Calculated properties

InAlN2 (I-42d), (110) surface, 10.0 Å film by DFT (PBEsol) → surface energy σ 1.93 J/m²
Pt2GeSi (Pmc21), (010) surface, 6.1 Å film by DFT (PBE) → mean density of states in a window of roughly ±0.2 eV centred on EF 0.542 states/eV per atom
orthorhombic zirconia(010) surface (#29), 10.1 Å film by DFT (PBEsol) → surface energy σ 1.78 J/m² [experiment: ZrO2 (amorphous): mean surface energy = 0.7 J/m² (surface enthalpy, derived from experimental data)]
orthorhombic La₂Ni₄Si₃Ge (#38) by revPBE (remark: doubtful: it includes the strain energy of another functional's geometry) → ΔEf -0.71 eV per atom
rock-salt hafnium nitride, tantalum atom occupying a hafnium lattice site, 1 in 16 by MACE-MPA-0 (machine-learned potential) → ΔE_sub 1.72 eV
RuZnB4 (Pmm2), neutral B vacancy (site 2 of 2), 24-atom cell by DFT (PBE) → mean radial shift ⟨Δr⟩ of the defect's first neighbours (negative if inward) -0.027 Å, maximum host-atom displacement Δr_max 0.179 Å
rhombohedral cobalt aluminide (#166) by DFT (PBE) → lattice parameter a 2.710 Å, unit-cell parameter c 24.50 Å, mass density 5.495 g cm⁻³, average nearest-neighbor distance ⟨dNN⟩ 2.471 Å, shortest interatomic distance d_min 2.439 Å [experiment: CoAl (Pm-3m): density = 6.1 g/cm³]
Ge2SeS3 (C2) by PET-OMat-S (machine-learned potential) → bulk modulus 18 GPa
MgZn2HgSe4 (Pmm2) by DFT (PBE) (remark: doubtful) → static relative permittivity 13.4
MgHg2Te3 (I-4m2) by SevenNet-l3i5 (machine-learned potential) → single-crystal elastic constant C44 17.10 GPa, Poisson's ratio (Voigt–Reuss–Hill average) 0.344, polycrystalline longitudinal elastic wave velocity vl 2.844 km s⁻¹, speed of sound (shear waves, polycrystal) 1.387 km s⁻¹, Debye characteristic temperature from elastic data 140.0 K
orthorhombic GaAl₃SbAs₃ (#38) by DFT (r2SCAN) → effective mass of electrons 0.09 m_0
trigonal ordered In₀.₂₅Al₀.₇₅N (#156), neutral nitrogen vacancy (site 1 of 4), 32-atom cell by DFT (PBEsol) → mean radial shift ⟨Δr⟩ of the defect's first neighbours (negative if inward) 0.000 Å, maximum host-atom displacement Δr_max 0.068 Å
orthorhombic ordered W₀.₅Mo₀.₅Si₂(110) surface (#67), 5.9 Å film by DFT (PBEsol) → average nearest-neighbor distance ⟨dNN⟩ 2.425 Å, distance between the top and bottom atomic planes of the slab 5.353 Å, shortest interatomic distance d_min 2.334 Å
triclinic CsK₃Tl₄O₄ (#1) by DFT (PBEsol) → hole effective mass (harmonic mean over directions) 1.866 m_0, Hill-averaged shear modulus GH 11.70 GPa, Young's modulus (Voigt–Reuss–Hill average) 29.62 GPa, largest normal-mode wavenumber at the simulation cell's Brillouin-zone center 356.8 cm⁻¹, mixing energy relative to KTlO and CsTlO in the C2/m structure 10.82 meV/atom, Poisson's ratio (Voigt–Reuss–Hill average) 0.266
LiNbS3 (R3c), (11-20) surface, 12.6 Å film by DFT (PBE) → electron affinity (EA) 5.15 eV
orthorhombic Nb₂VN₃(100) surface (#31), 4.4 Å film by DFT (PBEsol) (remark: doubtful: it includes the strain energy of another functional's geometry) → surface energy σ 3.30 J/m²
orthorhombic MoCrO₄(100) surface (#65), 13.0 Å film by DFT (PBE) (remark: not the ground state) → surface energy σ 0.92 J/m²
trigonal GeSi₃C₃Sn (#156), indium atom occupying a germanium lattice site, 1 in 4 by DFT-LDA (remark: doubtful: it includes the strain energy of another functional's geometry) → ΔE_sub 0.56 eV
monoclinic Pt₃S₂Se₄ (#8) by DFT-LDA → shortest interatomic distance d_min 2.393 Å
fluorite-type cobalt disilicide by AM05 → mean density of states in a window of roughly ±0.4 eV centred on EF 0.380 states/eV per atom
monoclinic AlGaP₂O₈ (#5) by MACE-MPA-0 (machine-learned potential) → V/N 15.9 Å^3/atom
tetragonal Zr₂As₃Se (#99) by r2SCAN+rVV10 → mean density of states in a window of roughly ±0.4 eV centred on EF 0.209 states/eV per atom
tetragonal Ru₂CoCuAl₈ (#123) by WC → mean density of states in a window of roughly ±0.4 eV centred on EF 0.386 states/eV per atom
orthorhombic Ga₃AlAs₃Sb (#25), silicon atom occupying an arsenic lattice site (site 1 of 3), 1 in 12 by DFT (r2SCAN) → lattice parameter a 4.101 Å, cell parameter along the b axis 4.044 Å, unit-cell parameter c 11.67 Å, average distance from the impurity site to the 4 nearest atoms 2.410 Å, relative change in volume per atom -0.167 %